Computed values

## 4H-SiC (P6$_{3}$mc, No. 186), H-P pair (H$_\text{i}$–P$_\text{Si}$), hexagonal Si site, spin moment 1 μB in charge state +1 and 0 μB in charge state 0, metastable in charge state +1
DD-r2SCAN results
remark: one charge is never the lowest (negative U); such values missed their lab check
emission width at 0 K (electron capture at charge +1): 0.49 eV

## second transition state in the aqueous cleavage of the Si-N bond of Si(NH2)2(OH)-NH2 (a cluster model of silicon nitride) by HF with H3O⁺, 3 further explicit waters, etchant at 1 mol/L, its parts already together, associative path; at this point: Si-N breaks
ωB97M-V/SMD//B3LYP-D4 results
Si-N Wiberg bond order (bond to the leaving group): 0.08
intrinsic atomic orbital charge on the central Si: 1.93 e
intrinsic atomic orbital charge on the leaving N: -0.86 e